Crystal	Case	Functional	Remark	⟨ICOHP⟩ of F–Ti bonds, added F bound to 1 Ti [eV]	Mean fluorine–titanium bond order (ICOBI) for added fluorine bound to 1 Ti
fluorinated anatase TiO2(101), with 5.2 terminal F and 5.2 bridging F per nm², after replacing 3.4 O per nm² by 2 F each	1.16 nm² cell	r2SCAN+rVV10	a rebuilt layer, which a real surface needn't reach; from a provisional projection	-6.44	0.98